Relaxed structures from a DFT study of Sn on In's site near the interface of amorphous HfO2 on amorphous In3GaZn2O8

They can include metastable forms and reference structures, such as a clean host or a free molecule. Learned potentials proposed many of the starting structures, and made any amorphous part.

A periodic cell (Ga10Hf40In29O160SnZn20, net moment 1 μB), relaxed in HSE06:
260
Lattice="11 0 0 0 11 0 0 0 26.6804" pbc="T T T"
O 4.349 5.769 0.317
In 1.708 9.236 0.256
O 5.116 10.989 0.506
Ga 0.827 4.084 0.742
O 3.452 8.261 0.697
In 9.622 1.841 0.937
O 10.492 5.408 0.897
Zn 5.079 1.862 1.1
O 0.357 7.81 1.144
O 7.045 5.313 1.418
Zn 6.89 7.379 1.435
O 7.528 9.675 1.497
O 8.861 7.405 1.592
Sn 9.602 9.382 1.775
In 1.857 0.946 1.938
O 0.581 2.595 1.889
In 4.796 9.501 1.945
O 0.62 10.191 1.861
O 1.925 5.074 1.954
In 3.652 6.505 2.098
Zn 7.213 0.395 2.375
O 9.27 0.351 2.43
O 3.553 2.138 2.407
Zn 5.952 4.129 2.448
In 8.9 5.252 2.355
Ga 0.723 6.463 2.414
O 6.443 2.272 2.507
O 9.159 3.182 2.746
O 5.362 7.622 2.743
O 3.059 10.406 2.878
O 2.11 7.375 3.245
Zn 3.025 3.797 3.273
O 4.598 5.025 3.427
O 5.726 10.669 3.529
O 10.479 5.957 3.652
In 1.51 9.256 3.71
Zn 4.186 0.838 3.829
O 10.153 9.074 3.785
Zn 7.758 2.462 3.978
In 10.994 3.342 4.008
O 7.87 5.597 4.227
O 0.653 1.26 4.278
In 9.921 0.11 4.531
In 5.722 6.566 4.669
In 9.183 7.361 4.676
O 1.846 3.977 4.752
O 7.972 0.662 4.892
O 7.228 8.071 4.872
In 6.591 9.914 5.324
O 3.448 1.295 5.492
O 9.777 3.663 5.635
O 7.044 3.084 5.686
O 3.796 6.889 5.672
O 1.81 9.267 5.752
Ga 8.066 4.647 5.86
In 1.505 1.113 6.25
In 2.577 5.239 6.228
O 4.705 9.691 6.326
O 6.298 5.5 6.354
O 10.626 0.011 6.525
O 9.871 7.918 6.539
Ga 3.323 8.446 6.527
Ga 4.232 0.393 6.908
In 7.603 1.411 6.936
Zn 5.486 3.582 6.886
Zn 0.291 9.151 6.994
O 7.421 10.352 7.193
O 5.544 1.559 7.4
O 8.8 5.301 7.449
O 3.811 4.243 7.505
O 0.994 5.494 7.486
In 10.551 3.953 7.665
O 2.712 0.276 7.909
O 0.826 2.232 7.919
Ga 9.135 7.033 7.938
O 9.051 2.294 8.066
Zn 6.354 6.045 8.172
O 2.806 8.091 8.263
In 10.281 0.564 8.57
O 7.524 7.545 8.739
O 6.319 4.074 8.814
O 0.463 9.752 8.872
Zn 1.457 6.702 8.979
In 7.018 9.654 9.086
O 10.395 7.007 9.287
Zn 5.405 1.31 9.411
Zn 2.119 1.919 9.355
In 4.292 4.456 9.547
In 2.603 9.778 9.526
O 4.995 10.376 9.578
O 7.272 1.233 9.73
In 8.003 3.34 9.748
O 9.023 10.026 9.738
O 10.015 4.22 9.791
O 5.255 6.411 9.828
O 3.972 2.445 9.891
O 2.647 5.642 10.253
Ga 10.489 8.785 10.263
O 10.407 1.184 10.522
O 2.303 0.436 10.743
O 1.311 8.016 10.718
Ga 9.785 5.889 10.777
In 6.99 7.042 10.981
In 3.76 7.177 11.118
O 1.635 2.952 11.189
O 7.994 5.257 11.168
O 6.63 9.06 11.16
In 8.506 0.566 11.251
O 9.152 7.648 11.327
Ga 5.148 10.117 11.538
In 10.596 3.016 11.574
O 3.555 9.137 11.556
Zn 0.742 0.372 11.843
O 8.5 2.692 11.77
In 3.549 1.907 11.922
O 4.031 4.054 12.115
In 2.02 4.772 12.107
O 10.79 9.675 12.091
O 5.413 0.87 12.227
O 10.861 5.219 12.17
O 5.387 6.742 12.542
In 1.313 8.313 12.788
Zn 8.041 4.203 12.903
O 8.052 10.689 13.03
In 9.11 8.784 13.081
O 10.826 1.512 13.159
O 2.579 6.583 13.185
Ga 4.965 5.089 13.268
O 2.619 1.005 13.571
O 5.201 9.85 13.679
O 6.387 4.096 13.802
O 10.689 7.484 13.865
O 1.232 3.932 13.959
Zn 5.863 8.04 13.975
O 7.722 7.74 14.106
Hf 6.359 0.41 14.204
Zn 3.372 10.363 14.328
O 9.188 4.599 14.421
Hf 10.969 5.575 14.372
Zn 9.789 0.738 14.695
Hf 1.193 2.032 14.682
O 2.225 8.767 14.662
O 4.317 5.299 15.009
O 5.216 1.926 15.1
Hf 3.131 6.991 15.341
O 8.076 0.463 15.387
O 0.493 10.958 15.398
Zn 8.289 6.715 15.572
O 10.446 2.448 15.665
O 4.889 7.975 15.675
Hf 5.823 3.9 15.771
O 1.483 5.914 15.827
O 2.466 2.377 16.233
O 5.872 10.767 16.188
O 10.007 5.951 16.258
O 3.127 10.718 16.289
O 7.485 2.814 16.394
Hf 9.257 3.867 16.438
O 6.953 5.452 16.392
Hf 1.377 9.74 16.667
Hf 4.346 1.214 16.842
O 7.643 7.941 17.069
Hf 5.813 8.936 17.197
Hf 7.786 0.924 17.312
O 4.666 3.399 17.345
O 2.491 7.829 17.274
O 10.799 8.296 17.381
O 0.143 4.121 17.604
Hf 0.646 6.423 17.643
O 9.471 10.692 17.668
Hf 2.023 3.321 17.908
O 9.254 2.087 18.24
O 8.637 4.662 18.225
O 5.946 1.275 18.322
Hf 9.044 8.816 18.342
Hf 7.082 6.028 18.352
O 5.312 7.395 18.433
O 4.499 9.899 18.53
O 7.225 10.028 18.526
O 1.297 10.678 18.472
O 3.37 1.895 18.679
O 2.188 5.19 18.714
O 0.906 2.14 19.124
Hf 10.494 0.574 19.219
O 5.984 4.815 19.338
Hf 5.246 2.999 19.438
Hf 10.056 3.687 19.431
Hf 3.62 8.152 19.38
O 10.691 5.89 19.511
O 8.35 7.199 19.503
O 1.509 7.731 19.755
O 10.026 9.497 19.997
Hf 5.906 10.701 20.032
Hf 2.508 0.678 20.08
O 6.835 2.446 20.504
Hf 1.536 5.79 20.63
O 4.525 1.041 20.724
O 9.84 1.948 20.697
O 8.733 4.512 20.745
O 3.633 6.577 20.66
O 2.725 9.718 20.743
O 5.082 9.039 20.91
O 0.649 0.196 20.996
O 0.499 3.998 21.028
O 4.311 3.694 21.15
Hf 9.307 6.359 21.138
Hf 0.715 9.086 21.188
O 7.323 10.65 21.399
O 2.314 1.931 21.707
O 0.114 6.992 21.885
Hf 7.484 3.496 21.985
Hf 0.335 2.151 22.057
O 8.047 7.628 22.107
Hf 4.404 5.497 22.22
O 6.42 5.22 22.387
O 2.267 5.637 22.529
Hf 4.16 2.154 22.647
Hf 3.915 9.143 22.591
Hf 8.221 9.537 22.674
O 1.973 8.568 22.826
O 10.235 9.419 22.796
O 4.202 0.041 23.119
O 8.864 5.385 23.088
O 6.197 2.368 23.25
O 8.896 2.622 23.265
O 4.826 7.379 23.272
O 4.048 4.058 23.632
O 0.621 0.679 23.714
O 0.435 3.247 23.8
Hf 7.273 6.601 23.799
Hf 1.363 6.868 23.809
O 7.32 8.663 24.299
O 8.638 10.919 24.263
Hf 9.732 4.205 24.526
O 3.221 1.835 24.563
Hf 7.542 1.715 24.661
Hf 10.534 10.273 24.682
O 3.772 9.206 24.842
O 6.147 0.2 24.913
O 10.949 5.904 24.898
O 5.779 5.815 25.008
O 2.827 6.323 25.034
Hf 1.183 1.919 25.25
O 0.569 8.497 25.239
Hf 4.138 0.121 25.256
O 8.045 3.524 25.465
O 8.42 6.299 25.491
Hf 3.862 4.334 25.599
Hf 4.506 7.396 25.589
Hf 7.284 9.928 26.089
O 10.864 0.601 26.178
O 10.598 3.143 26.188
O 2.163 3.53 26.266
Zn 6.76 4.678 26.305
Hf 10.048 7.095 26.339
O 9.343 9.207 26.311
O 5.277 3.175 26.389
O 2.396 0.279 26.509
O 7.95 0.979 26.609
O 6.042 8.338 26.592

A periodic cell (Ga20Hf80In59O320SnZn40, charge +1), relaxed in HSE06:
520
Lattice="11 11 0 -11 11 0 0 0 26.6804" pbc="T T T"
O 4.352 5.797 0.34
In 1.705 9.256 0.268
O 4.35 16.774 0.317
In 1.722 20.234 0.251
O -5.967 11.043 0.527
O 5.129 10.999 0.532
O -7.536 8.274 0.713
O 3.459 8.29 0.72
Ga 0.84 4.09 0.753
Ga 0.833 15.081 0.75
In -1.369 1.855 0.941
O -0.488 5.404 0.927
O -0.49 16.421 0.918
In -1.355 12.819 0.956
O 0.398 7.796 1.124
Zn -5.935 12.896 1.11
Zn 5.079 12.872 1.104
O 0.35 18.84 1.167
O -3.969 5.306 1.427
Zn -4.103 7.394 1.418
Zn 6.902 7.395 1.45
O -3.94 16.333 1.431
O -3.579 9.68 1.466
O 7.551 9.675 1.515
O -2.152 7.357 1.562
O -2.127 18.42 1.634
In -1.399 9.399 1.794
Sn -1.38 20.393 1.782
O 0.596 2.596 1.907
In -6.145 9.517 1.934
O 0.69 10.223 1.899
In 1.894 11.949 1.948
In -9.113 11.953 1.902
O 0.606 13.602 1.921
O 0.635 21.207 1.875
O 1.939 5.072 1.974
In 4.8 9.515 1.967
O 1.933 16.083 1.955
In 3.648 6.529 2.114
In 3.661 17.522 2.095
Zn -3.792 11.42 2.306
Zn 7.216 11.419 2.324
In -2.105 5.273 2.351
Ga 0.722 6.466 2.404
O 9.283 11.36 2.44
O 3.569 13.149 2.429
O -7.451 13.155 2.426
Zn -5.052 15.149 2.434
Zn 5.934 15.13 2.434
In -2.09 16.262 2.371
Ga 0.726 17.467 2.412
O -1.771 11.414 2.483
O -4.553 13.299 2.511
O 6.45 13.282 2.516
O -5.631 7.629 2.75
O -1.831 3.196 2.756
O 5.367 7.636 2.765
O -1.823 14.206 2.771
O -7.926 10.417 2.869
O 3.095 10.415 2.934
O 2.113 18.376 3.248
Zn 3.028 3.818 3.278
O 2.106 7.371 3.267
Zn 3.025 14.817 3.265
O 4.607 5.04 3.437
O 4.602 16.036 3.431
O -5.261 10.704 3.535
O 5.756 10.696 3.534
O -0.516 5.973 3.659
In 1.502 9.259 3.698
O -0.514 16.988 3.663
In 1.529 20.264 3.677
Zn -6.816 11.841 3.831
O -0.834 20.101 3.795
O -0.765 9.098 3.882
Zn 4.203 11.846 3.858
In 0.003 3.355 4.001
Zn -3.239 13.443 3.977
Zn 7.761 13.471 3.979
In 0.005 14.327 4.013
O -3.116 5.621 4.236
O -3.115 16.62 4.24
O 0.644 1.272 4.299
O 0.653 12.26 4.308
In -1.085 11.115 4.529
In 9.922 11.13 4.533
In -5.254 6.581 4.659
In 5.732 6.58 4.673
In -1.789 7.388 4.671
O 1.846 14.998 4.742
In -1.81 18.376 4.669
O 1.847 3.986 4.759
O -3.746 8.1 4.852
O 7.243 8.093 4.871
O -3.022 11.673 4.937
O 7.987 11.682 4.907
In -4.401 9.936 5.313
In 6.599 9.934 5.319
O -7.559 12.297 5.494
O 3.451 12.307 5.514
O -1.214 3.662 5.628
O -1.208 14.665 5.634
O 3.798 6.907 5.67
O -9.198 9.285 5.717
O 1.814 9.309 5.744
O -3.945 14.091 5.688
O 7.053 14.098 5.688
O 3.802 17.899 5.657
Ga -2.924 4.658 5.857
Ga -2.922 15.648 5.857
In 2.584 5.255 6.228
In 2.586 16.25 6.223
O -4.693 5.521 6.35
O -6.298 9.7 6.299
O 4.713 9.704 6.317
In -9.494 12.106 6.253
In 1.509 12.073 6.261
O -4.695 16.513 6.351
Ga -7.683 8.46 6.497
Ga 3.318 8.47 6.514
O -0.386 11.009 6.53
O 10.626 11.005 6.52
O -1.12 18.918 6.53
O -1.123 7.903 6.55
Ga -6.768 11.394 6.907
Ga 4.24 11.398 6.926
In 7.605 12.424 6.947
Zn -5.505 14.591 6.882
Zn 5.495 14.594 6.888
Zn 0.286 9.15 6.984
In -3.401 12.415 6.958
Zn 0.302 20.149 6.99
O -3.602 10.352 7.197
O 7.423 10.362 7.187
O -2.192 5.292 7.449
O -5.461 12.565 7.392
O 5.55 12.569 7.399
O -2.189 16.302 7.441
O 3.823 4.259 7.497
O 0.999 5.493 7.483
O 3.825 15.266 7.5
O 1.002 16.491 7.479
In -0.441 3.951 7.662
In -0.439 14.949 7.663
O 0.832 2.229 7.915
Ga -1.864 7.023 7.944
O -8.29 11.263 7.901
O 2.716 11.26 7.917
O 0.832 13.222 7.914
Ga -1.86 18.034 7.93
O -1.933 2.296 8.058
O -1.94 13.298 8.064
Zn -4.656 6.05 8.173
O 2.79 8.098 8.24
Zn -4.647 17.049 8.172
O 2.775 19.104 8.221
In -0.718 11.565 8.571
In 10.283 11.564 8.569
O -3.474 7.539 8.737
O 7.529 7.548 8.724
O -4.676 15.078 8.805
O 6.323 15.079 8.809
O 0.455 9.751 8.864
O 0.459 20.756 8.862
Zn 1.459 6.704 8.979
Zn 1.46 17.702 8.975
In -3.985 9.644 9.085
In 7.022 9.649 9.078
O -0.601 7.004 9.289
O -0.602 18.009 9.278
Zn -5.594 12.309 9.412
Zn 5.417 12.318 9.421
Zn -8.886 12.919 9.36
Zn 2.115 12.915 9.359
In 4.296 4.458 9.547
In -8.399 9.768 9.526
In 2.59 9.763 9.535
O -6.002 10.377 9.568
O 5.018 10.384 9.563
In 4.293 15.458 9.552
In -2.989 3.352 9.748
O -1.983 10.031 9.732
O 9.022 10.033 9.727
O -3.725 12.247 9.716
O 7.286 12.254 9.719
In -2.992 14.349 9.747
O -0.979 4.22 9.787
O -5.747 6.413 9.831
O 5.259 6.411 9.828
O -0.979 15.222 9.784
O -7.029 13.447 9.882
O 3.972 13.445 9.882
O 2.649 5.646 10.247
O 2.646 16.647 10.247
Ga -0.516 8.788 10.261
Ga -0.511 19.788 10.258
O -0.589 1.186 10.519
O -0.594 12.185 10.522
O 1.314 8.03 10.709
O -8.696 11.433 10.736
O 2.301 11.432 10.741
O 1.312 19.027 10.705
Ga -1.212 5.889 10.778
Ga -1.212 16.89 10.771
In -4.009 7.04 10.987
In 6.993 7.042 10.984
In 3.767 7.167 11.138
In 3.763 18.165 11.145
O 1.639 2.951 11.182
O -3.002 5.256 11.163
O -4.371 9.058 11.153
O 6.638 9.059 11.152
In -2.5 11.572 11.246
In 8.508 11.573 11.247
O 1.636 13.951 11.181
O -3.002 16.257 11.161
O -1.849 7.65 11.324
O -1.846 18.65 11.318
O -7.441 9.134 11.536
O 3.569 9.136 11.527
Ga -5.851 10.117 11.536
Ga 5.158 10.119 11.528
In -0.4 3.016 11.579
In -0.403 14.016 11.577
O -2.495 2.695 11.768
Zn -10.254 11.372 11.845
Zn 0.742 11.374 11.848
O -2.5 13.695 11.764
In -7.447 12.908 11.918
In 3.551 12.907 11.918
O 4.037 4.059 12.104
In 2.023 4.771 12.104
O -0.213 9.676 12.084
O 4.035 15.059 12.102
In 2.019 15.77 12.103
O -0.211 20.676 12.081
O -0.135 5.218 12.164
O -5.586 11.871 12.215
O 5.416 11.873 12.212
O -0.139 16.218 12.162
O -5.6 6.739 12.547
O 5.4 6.741 12.545
In 1.309 8.312 12.784
In 1.31 19.312 12.781
Zn -2.96 4.201 12.905
Zn -2.96 15.202 12.904
O -2.952 10.691 13.023
O 8.051 10.69 13.022
In -1.891 8.789 13.08
In -1.89 19.786 13.077
O -0.172 1.51 13.158
O 2.592 6.588 13.162
O -0.175 12.514 13.16
O 2.592 17.587 13.161
Ga 4.967 5.088 13.271
Ga 4.965 16.085 13.27
O -8.382 12.004 13.563
O 2.618 12.007 13.565
O -5.801 9.851 13.672
O 5.201 9.853 13.671
O -4.614 15.091 13.802
O 6.385 15.089 13.799
O -0.31 7.481 13.856
O -0.31 18.48 13.854
O 1.234 3.93 13.951
Zn -5.134 8.043 13.981
Zn 5.866 8.045 13.979
O 1.231 14.932 13.951
O -3.275 7.741 14.104
O 7.725 7.741 14.104
Hf -4.642 11.411 14.208
Hf 6.361 11.412 14.207
Zn -7.63 10.364 14.331
Zn 3.373 10.368 14.329
O -1.809 4.595 14.417
Hf -0.032 5.574 14.37
O -1.813 15.594 14.42
Hf -0.037 16.572 14.37
O 2.231 8.768 14.647
O 2.229 19.764 14.649
Hf 1.196 2.031 14.684
Zn -1.21 11.742 14.704
Zn 9.793 11.737 14.7
Hf 1.194 13.032 14.685
O 4.317 5.303 15.007
O 4.315 16.301 15.007
O -5.786 12.926 15.1
O 5.214 12.925 15.098
Hf 3.133 7 15.343
Hf 3.13 17.997 15.344
O -10.503 10.957 15.398
O 0.496 10.961 15.398
O -2.925 11.461 15.387
O 8.078 11.458 15.385
Zn -2.71 6.72 15.575
Zn -2.714 17.721 15.577
O -0.551 2.448 15.663
O -6.111 7.977 15.676
O 4.893 7.979 15.677
O -0.552 13.453 15.666
O 1.485 5.916 15.817
Hf -5.177 14.901 15.774
Hf 5.824 14.9 15.772
O 1.479 16.916 15.818
O -5.131 10.767 16.187
O 5.873 10.768 16.188
O -8.533 13.378 16.234
O 2.465 13.38 16.235
O -0.991 5.952 16.252
O -7.875 10.717 16.291
O 3.127 10.719 16.289
O -0.996 16.951 16.256
Hf -1.741 3.868 16.436
O -4.046 5.452 16.39
O -3.516 13.814 16.396
O 7.487 13.813 16.39
Hf -1.745 14.869 16.445
O -4.046 16.452 16.395
Hf -9.624 9.743 16.678
Hf 1.377 9.744 16.675
Hf -6.655 12.214 16.846
Hf 4.347 12.215 16.846
O -3.357 7.942 17.07
O 7.643 7.942 17.074
Hf -5.186 8.937 17.201
Hf 5.814 8.94 17.203
O 2.485 7.832 17.262
Hf -3.214 11.924 17.316
Hf 7.788 11.924 17.313
O -6.333 14.399 17.347
O 4.67 14.396 17.344
O 2.484 18.83 17.265
O -0.201 8.297 17.383
O -0.203 19.296 17.387
O 0.146 4.123 17.6
Hf 0.65 6.424 17.639
O 0.139 15.124 17.608
Hf 0.643 17.421 17.639
O -1.529 10.696 17.672
O 9.473 10.694 17.673
Hf 2.025 3.325 17.911
Hf 2.019 14.322 17.912
O -1.746 2.09 18.243
O -2.358 4.666 18.219
O -1.748 13.091 18.244
O -2.364 15.665 18.233
Hf -1.955 8.818 18.345
O -5.053 12.276 18.328
O 5.95 12.276 18.326
Hf -1.956 19.819 18.349
Hf -3.915 6.028 18.353
O -5.688 7.397 18.436
O 5.312 7.399 18.437
Hf -3.919 17.03 18.358
O -6.502 9.901 18.532
O 4.501 9.905 18.534
O -3.777 10.03 18.526
O 7.226 10.032 18.531
O -9.706 10.683 18.479
O 1.296 10.681 18.476
O 2.19 5.193 18.715
O -7.631 12.898 18.683
O 3.37 12.898 18.682
O 2.183 16.193 18.712
O 0.905 2.148 19.131
O 0.904 13.144 19.129
Hf -0.508 0.58 19.227
Hf -0.508 11.577 19.226
O -5.017 15.817 19.342
O 5.988 15.813 19.337
Hf -0.941 3.692 19.43
Hf -7.373 8.155 19.395
Hf 3.63 8.16 19.398
Hf -5.755 14.001 19.447
Hf 5.247 14 19.442
Hf -0.946 14.691 19.441
O -0.301 5.894 19.509
O -2.646 7.198 19.5
O -0.31 16.896 19.516
O -2.654 18.202 19.513
O 1.521 7.738 19.76
O 1.515 18.739 19.765
O -0.972 9.498 20
Hf -5.1 10.703 20.031
Hf 5.908 10.707 20.037
O -0.975 20.502 20.005
Hf -8.496 11.688 20.09
Hf 2.506 11.683 20.086
O 6.83 13.441 20.516
O -4.167 13.45 20.514
Hf 1.543 5.798 20.636
Hf 1.534 16.794 20.631
O -1.163 1.959 20.705
O -2.273 4.514 20.735
O 3.64 6.577 20.669
O -6.477 12.046 20.731
O 4.522 12.042 20.73
O -1.161 12.952 20.704
O 3.633 17.568 20.659
O -8.278 9.729 20.755
O 2.727 9.727 20.752
O -2.266 15.516 20.762
O -5.927 9.036 20.913
O 5.081 9.04 20.913
O 0.497 4.008 21.034
O -10.355 11.206 21.004
O 0.647 11.2 21.003
O 0.498 15.002 21.036
Hf -1.684 6.357 21.134
Hf -1.697 17.365 21.146
Hf 0.718 9.088 21.194
O -6.684 14.698 21.164
O 4.31 14.693 21.153
Hf 0.713 20.093 21.194
O -3.677 10.644 21.389
O 7.32 10.65 21.412
O -8.687 12.94 21.72
O 2.313 12.932 21.718
O 0.121 6.995 21.887
O 0.11 17.998 21.892
Hf -3.518 14.497 21.998
Hf 7.493 14.497 21.99
Hf 0.331 2.169 22.064
O -2.944 7.619 22.101
Hf 0.332 13.152 22.068
O -2.954 18.635 22.122
Hf 4.406 5.501 22.233
Hf 4.401 16.496 22.223
O -4.581 5.22 22.388
O -4.577 16.224 22.403
O 2.271 5.644 22.541
O 2.264 16.642 22.533
Hf 3.919 9.148 22.6
Hf -7.095 9.152 22.597
Hf 4.162 13.156 22.649
Hf -2.781 9.532 22.665
Hf 8.219 9.544 22.689
Hf -6.839 13.158 22.658
O 1.98 8.572 22.83
O -0.765 9.413 22.801
O 1.964 19.575 22.836
O -0.768 20.429 22.81
O -2.13 5.375 23.076
O -6.788 11.045 23.127
O 4.216 11.045 23.13
O -2.134 16.393 23.113
O -2.108 2.63 23.286
O -6.208 7.381 23.278
O 4.834 7.39 23.284
O -4.8 13.367 23.266
O 6.201 13.375 23.267
O -2.099 13.626 23.274
O 4.053 4.062 23.649
O 4.041 15.057 23.635
O 0.618 0.69 23.723
O 0.613 11.684 23.724
O 0.425 3.263 23.811
Hf -3.72 6.592 23.795
Hf 1.365 6.877 23.822
O 0.438 14.247 23.817
Hf -3.727 17.607 23.812
Hf 1.357 17.869 23.81
O -2.374 10.922 24.249
O -3.708 8.65 24.269
O 7.323 8.669 24.319
O 8.637 10.922 24.29
Hf -1.262 15.198 24.533
Hf -1.28 4.237 24.552
O -7.782 12.837 24.573
O 3.221 12.834 24.567
Hf -0.477 10.259 24.686
Hf -3.455 12.709 24.674
Hf 7.544 12.727 24.675
Hf -0.461 21.285 24.69
O -0.048 5.924 24.915
O -7.254 9.212 24.854
O 3.774 9.217 24.856
O -4.856 11.203 24.946
O 6.154 11.207 24.936
O -0.056 16.908 24.912
O -5.228 5.813 24.997
O 5.779 5.829 25.026
O 2.837 6.332 25.047
O 2.81 17.316 25.047
Hf 1.176 1.94 25.248
O 0.598 8.521 25.243
Hf -6.867 11.126 25.266
Hf 4.148 11.13 25.265
Hf 1.188 12.907 25.26
O 0.568 19.501 25.253
O -2.949 3.516 25.501
O -2.568 6.245 25.478
O -2.948 14.525 25.477
O -2.587 17.326 25.522
Hf 3.864 4.362 25.613
Hf -6.503 7.396 25.575
Hf 4.51 7.414 25.607
Hf 3.858 15.337 25.602
Hf -3.694 9.901 26.072
Hf 7.294 9.934 26.101
O -0.148 0.622 26.188
O -0.393 3.158 26.206
O -1.693 9.161 26.218
O -0.124 11.579 26.198
O -0.397 14.135 26.215
O 2.176 3.531 26.284
Zn -4.236 4.697 26.303
O 2.168 14.522 26.281
Zn -4.222 15.695 26.311
Hf -0.947 18.099 26.349
O -1.642 20.219 26.34
Hf -0.966 7.122 26.363
O -5.718 14.219 26.424
O 5.274 14.181 26.401
O -8.633 11.28 26.506
O 2.418 11.302 26.529
O -4.965 8.322 26.561
O 6.047 8.354 26.618
O -3.034 11.974 26.623
O 7.946 11.984 26.647
